Computed values

* gaseous Ru(C2H4), name: (ethylene)ruthenium: binary-encounter-Bethe (BEB) theory on Hartree-Fock orbitals with an ωB97M-V threshold (remark: not checked against measurements) Maxwellian-averaged ionization rate coefficient at an electron temperature of 2 eV 1.1e-15 m³/s, Maxwellian-averaged ionization rate coefficient at an electron temperature of 3 eV 5.8e-15 m³/s
* amorphous oxide with a metal composition of In:Ga:Zn = 1:4:1, O atom (bonded to 3 Ga and 1 Zn at 1.95 to 2.02 Å), defect-free, melt-quenched sample 6: HSE06 on r²SCAN geometries (remark: such values missed their lab check; a learned potential made the glass) nuclear quadrupole coupling constant C_Q of ¹⁷O -2.02 MHz
* t-ZrO2 (101) slab in vacuum (P42/nmc, 6 cation layers), indexed on a 3.6 × 3.6 × 5.2 Å cell, with 2 H2O taken up on each face, doped with 1 Si for Zr per 45 Å² cell, dopants in the outermost cation layer: r²SCAN+rVV10 (remark: not checked against measurements; sensitive to the arrangement of H) ΔE_vac(doped) − ΔE_vac(undoped) with ΔE_vac taken as dopant-side face minus far face 0.09 eV
* CO on S's site in free-standing monolayer 1T-SnS2: r²SCAN+rVV10 + spin-orbit coupling (remark: the same atoms are lower as another defect; such values missed their lab check) E(1+/2+) - E_VBM -0.31 eV, E_CBM - E(1+/2+) 2.26 eV, Fermi-level position of the +2/+1 charge-state transition, with the vacuum level as zero -7.42 eV
* sapphire (aluminum(III) oxide), Cd on the Al site, charge +1, spin 1, about C3 symmetry, nucleus: Cd with 6 O at 2.04 to 2.15 Å, part of the defect, 2.15 Å from the atom with the most spin: DD-PBE0 on HSE06 geometries atomic spin population (Voronoi partitioning) 0.235 electrons
* ZrSe2 under SnSSe (S-Sn-Se from the bottom), AbC AcB-stacked bilayer, site order bottom to top, uppercase = anion, coherently strained layers: optB86b-vdW (remark: not checked against measurements; rough, as the gap is nearly or fully closed) valence band edge referenced to the upper vacuum level -5.370 eV, conduction band edge with respect to the vacuum level above the slab -5.277 eV
* Cd-substituted AlSb (F-43m, 3.12% Cd occupancy on the Al site, 5.4×10²⁰ cm⁻³), periodic dopant array, charge state q = 0, cell fixed to the undoped r2SCAN+rVV10 lattice, no SOC: TASK on r²SCAN geometries (remark: not checked against measurements) VBM shift upon doping, with host-core alignment 0.120 eV, valence-band-edge spectral weight after doping 90 %, Cd character of the VBM 2.6 %, CBM energy of the doped crystal relative to the pristine CBM, after alignment at the host cores 0.048 eV, spectral weight retained by the conduction band edge 98 %, Cd share of the CB edge 0.8 %
* ordered Hf0.5Zr0.5O2 [Pc], Y on the Hf site complexed with La on the Hf site, polar orthorhombic phase, Hf and Zr in alternate (001) planes, charge -1, spin 1/2, about C1 symmetry, nucleus: La with 8 O at 2.29 to 2.98 Å, part of the defect, 2.29 Å from the atom with the most spin: PBEsol on HSE06 geometries (remark: this charge is never the stable one; the isotropic part lacks core polarization) ¹³⁹La isotropic hyperfine coupling constant 83.3 MHz, anisotropic ¹³⁹La hyperfine coupling constant b (A∥ = a + 2b) 57.3 MHz
* polar orthorhombic Hf0.25Zr0.75O2 (space group 29) with cation-site Y at 6.25% and compensating O vacancies on 1.56% of the O sublattice, fully relaxed, single Zr23Hf7Y2O63 SQS: DFT (LDA) cell length a 5.215 Å, unit-cell parameter b 5.022 Å, unit-cell parameter c 5.051 Å
* hydrogen interfacial diffusion at the coincidence-lattice interface of Cu(111) against Al-terminated Al2O3(0001) in its α phase, lattices matched 13:4 by surface cells, in-plane rotation 13.9°, Al2O3 lattice strained to fit by -4.2% and -4.2%: RPBE (remark: the same calculation in r2SCAN missed its lab check; an idealized interface; the cell's two interfaces act on each other across the thin layer) E_seg relative to the most stable bulk Cu site (negative = bound) -0.68 eV
* Ge-doped ZnO (P63mc, 2.08% of Zn sites substituted, 8.8×10²⁰ cm⁻³), ordered doping, neutral 3m-symmetry centers, lattice parameters constrained to undoped r2SCAN values, excluding spin-orbit coupling: DFT-r2SCAN (remark: the same calculation in HSE06 missed its lab check) electron optical effective mass 0.528 mₑ, unscreened plasma energy ħω_p 2.15 eV
* hexagonal Hf (hafnium metal) [P6_3/mmc], vacancy-assisted Au migration, substituting for Hf, as a complex with a vacant Hf site: DFT-r2SCAN magnetic moment of the gold atom in the minimum-energy configuration 0.01 μB, relaxation volume Ω_rel of the lowest-energy state -15.7 Å³, nearest gold-hafnium separation in the lowest-energy state 3.02 Å
* Al2SiO5 (amorphous), reaction Al-O + H2 → Al-H + H-O of one molecule with one Al-O bond, pre-reaction complex at one 1.92 Å bond chosen for its low TS energy, attacked Al coordinated by 5 O, leaving O by 3 Al at 124° and 127° to that bond: r²SCAN+rVV10 (remark: a learned potential made the glass) interatomic distance from the attacked Al center to the leaving-group O 1.93 Å, distance between the attacked Al and the attacking H of the molecule 2.39 Å, distance d(H–H) between the molecule's attacking atom and the atom being transferred 0.76 Å, separation between the departing oxygen and the hydrogen being transferred 2.51 Å
* gaseous SiF3(NEt2), name: (diethylamino)trifluorosilane: CCSD(T)//ωB97X-D3(BJ) (remark: not checked against measurements; the ion is at best metastable; a dipole-bound anion wouldn't show in this basis) adiabatic electron affinity EA_ad -0.89 eV
* fluorinated monoclinic HfO2(-111), with 18.3 F per nm², ligand transfer F* + Al(CH3)3 → CH3* + AlF(CH3)2, which hands CH3 to a top Hf atom (originally bonded to 5 F and 3 O; already with 2 CH3 in place of as many F), 1.31 nm² cell: r²SCAN+rVV10 (remark: the starting surface has a lower form; the surface is metastable, as it has a lower form) zero-point vibrational energy correction to the adsorption energy before reaction 0.05 eV
* 4H-carborundum, C vacancy complexed with N on the C site, one C(h) and one C(k) site, total magnetic moment 0 μB in charge state +1 and 1 μB in charge state 0, metastable configuration for charge 0: DFT-HSE06 (remark: such energies were too low in their lab check) vertical emission energy for radiative electron capture at charge state +1 0.35 eV, vertical absorption energy for exciting an electron from the defect at charge 0 to the conduction band 1.64 eV, vertical emission energy for radiative capture of a hole by the defect in charge state 0 1.50 eV, vertical optical transition energy for hole ionization at q = +1 2.79 eV
* TS2 (aqueous Ga–N cleavage by HF2⁻, Ga(OH)2(H2O)-NHGa(OH)2(H2O) cluster model of GaN), 3 further explicit waters, etchant at 1 mol/L, a path on which the metal first binds the new group; at this point: Ga-F forms and 2 H transfers: ωB97M-V/SMD//B3LYP-D4 Ga-F Wiberg bond order (forming bond) 0.06
* AlN (aluminium nitride), Fe on the Al site, μ_tot(q = +1) = 4 μB, μ_tot(q = 0) = 5 μB: HISS (remark: such values missed their lab check) Franck–Condon shift d_FC in charge state +1, from the geometry of charge state 0 0.61 eV, Huang–Rhys factor S for relaxation in charge state +1 from the geometry of charge state 0 8.3, effective vibrational energy ħΩ of the charge +1 state along the +1/0 configuration coordinate 63 meV, Franck–Condon shift d_FC in charge state 0, from the geometry of charge state +1 0.67 eV, Huang–Rhys factor S for relaxation in charge state 0 from the geometry of charge state +1 8.7, effective vibrational energy ħΩ of the charge 0 state along the +1/0 configuration coordinate 68 meV
* splitting of surface-bound SiHCl3 into adsorbed SiCl3 and one hydrogen adatom on the silicon-terminated (110) face of Mo3Si precovered with 7.4 bromine atoms per square nanometer, surface cell area 1.35 nm²: rev-vdW-DF2 (remark: this method missed its lab check on clean surfaces' barriers; the layer rearranges into a higher form than its reference, and a lower one may exist; DFT didn't follow the whole path; it binds differently on the clean surface; the clean surface's value is doubtful) transition-state destabilization relative to the clean surface, both energies referenced to the gas (positive = less stable) 1.49 eV
* reaction Ni(CH2CHCH2)* → Ni* + CH2CHCH2* on Si-terminated NiSi2(111) precovered with 15.6 Ni per nm², surface cell area 1.15 nm²: rev-vdW-DF2 (remark: this method missed its lab check on clean surfaces' barriers; the saddle has no imaginary mode on a rigid slab; DFT didn't follow the whole path) activation energy from the adsorbed reactant 1.14 eV, reverse E_a relative to isolated adsorbed products 0.55 eV
* thermal ALD of PtSi on Si-terminated PtSi(011) (b < a < c setting) using Pt(PF3)4 followed by SiH4, doses: 10 Pa for 2 s then 100 Pa for 10 s, with 5 s purges: a mean-field microkinetic model on optB88-vdW//rev-vdW-DF2 (worse than guessing on published processes) (remark: this model missed its lab check; growth from the precursor alone may be false; its growth probably isn't truly self-limited; saturation is unsure, as dense layers rebuild the surface; no growth of PtSi; that may be false, as this functional puts deposition too far uphill) net areal density of Pt atoms added per cycle at 100 °C 0.00 atoms/nm², net areal density of Si atoms added per cycle at 100 °C 0.00 atoms/nm²
* transfer of one hydrogen atom from AlH(CH3)2* to the surface, leaving Al(CH3)2*, on NiAl(110) (Al/Ni-terminated, 7.5 preadsorbed CH3/nm²), surface cell area 0.94 nm²: rev-vdW-DF2 (remark: this method puts whole depositions too far uphill; the layer rearranges into a lower form than its reference; an adsorbed state may be short-lived; the layer rearranges into a higher form than its reference, and a lower one may exist; the layer has a lower arrangement that the search missed) reaction energy for separately adsorbed reactants and products -0.04 eV
* reaction Ru(Me-amd)2(CO)2* → Ru(CH3NC(CH3)NCH2)(Me-amd)(CO)2* + H* on Ru(10-15) precovered with 5.9 Si per nm², 1.69 nm² cell, Me-amd: N,N'-dimethylacetamidinate: harmonic transition-state theory on RPBE//rev-vdW-DF2 (remark: may be too fast, as any rise to the separated fragments isn't counted) common logarithm of the reaction probability per molecule striking the surface from the gas at 300 °C -18.3
* Ir(111) clean surface, reaction CCTBA → CO* + C11H10Co2O5* (dissociative adsorption), 1.02 nm² surface cell: RPBE//r²SCAN+rVV10 (remark: not checked against measurements) adsorption energy before reaction (negative if bound) 0.65 eV, energy change on going from the separated reactants to the product -0.21 eV